We ran HSE06 on the (001) surface of CdZnGe<sub>2</sub>As<sub>4</sub> (I-4) (outermost layer half a plane of CdGe, subsurface 2 As, from the bulk band edges) and found that its electron affinity is 3.85 eV.
When the (10-1) surface of CuGeF<sub>6</sub> (P-1) (outermost layer F, subsurface 2 F, from the bulk band edges) is calculated with r²SCAN, the electron affinity is 6.93 eV.
When the (010) surface of ordered GeTe<sub>0.8</sub>S<sub>0.2</sub> (Imm2) (outermost layer GeS, subsurface Ge, from the bulk band edges) is calculated with HSE06, the electron affinity is 3.71 eV.
When the (010) surface of bismuth zirconium oxide (BiZrO<sub>4</sub>) (P-1) (outermost layer half a plane of O, subsurface half a plane of O and Bi, from the bulk band edges) is calculated with r²SCAN, the electron affinity is 4.31 eV.
We ran r²SCAN on the (211) surface of LiSr4B3N6 (Im-3m) (ending in half a plane of N over half a plane of Sr2B2, N, half a plane of N and LiSr2B, from the bulk band edges) and found that its electron affinity is 1.43 eV.
We ran r²SCAN on the (311) surface of half-Heusler DyPtSb (outermost layer half a plane of Pt, subsurface Dy, from the bulk band edges) (remark: 4f levels left out) and found that its electron affinity is 2.43 eV.
When the (0001) surface of bismuth tin sulfide (Bi<sub>4</sub>SnS<sub>7</sub>) (P-3m1) (outermost layer S, subsurface Bi, S and Sn, from the bulk band edges) is calculated with r²SCAN+rVV10, the electron affinity is 5.31 eV.
When the (31-1) surface of Ca2NiO6Ru (#12) (terminated by a half layer of O over a half layer of O and O, from the bulk band edges) is calculated with HSE06, the electron affinity is 5.85 eV.
We ran r²SCAN on the (010) surface of KLi2BO3 (Pnma) (ending in Li over O, from the bulk band edges) and found that its electron affinity is 0.14 eV.
When the (100) surface of pyrite FeS<sub>2</sub> (outermost layer S, subsurface Fe, from the bulk band edges) is calculated with r²SCAN, the electron affinity is 4.45 eV.
When the (001) surface of rubidium calcium bromide (RbCaBr<sub>3</sub>) (Pnma) (outermost layer 2 Br, subsurface Br, from the bulk band edges) is calculated with HSE06, the electron affinity is 1.92 eV.
We ran r²SCAN on the (112) surface of Ba<sub>3</sub>Sc<sub>2</sub>O<sub>5</sub>S (P4/mmm) (outermost layer Sc, subsurface Ba, from the bulk band edges) and found that its electron affinity is -0.28 eV.
When the (001) surface of Sr8RhSi2O14 (C2) (ending in SrO over O, from the bulk band edges) is calculated with HSE06, the electron affinity is 2.35 eV.
When the (01-15) surface of GdCuO2 (R-3m) (ending in half a plane of GdO2 over Cu, from the bulk band edges) is calculated with HSE06, the electron affinity is 2.01 eV.
When the (111) surface of Mg<sub>3</sub>MnO<sub>2</sub>(BO<sub>3</sub>)<sub>2</sub> (C2/m) (outermost layer O, subsurface half a plane of Mg<sub>2</sub>B<sub>2</sub>, O, O, O and MgMn, from the bulk band edges) is calculated with r²SCAN+U, the electron affinity is 5.23 eV.
We ran r²SCAN+U on the (110) surface of Fe<sub>2</sub>(OH)<sub>3</sub>Cl (C2/m) (outermost layer half a plane of Fe, subsurface H, from the bulk band edges) and found that its electron affinity is 2.34 eV.